Computed values

A primary knock-on phosphorus atom in gallium phosphide (space group F4̄3m, #216) (bonded to 4 Ga, 144-atom cell at 0 K, kicked along [-0.08 -1 -0.75], 33° from pointing at a bonded neighbour, on a line that passes 0.6 Å from the P atom 3.8 Å ahead, one trajectory after a recoil of 20.6 eV) was studied in r²SCAN molecular dynamics, where its potential energy over the perfect crystal's (at 39.56 fs) equals 11.45 eV, its potential energy over the perfect crystal's (at 58.49 fs) equals 12.25 eV, its potential energy over the perfect crystal's (at 86.59 fs) equals 14.58 eV, its potential energy over the perfect crystal's (at 133.3 fs) equals 15.99 eV, its potential energy over the perfect crystal's (at 193.9 fs) equals 13.43 eV and its potential energy over the perfect crystal's (at 289.72 fs) equals 13.80 eV.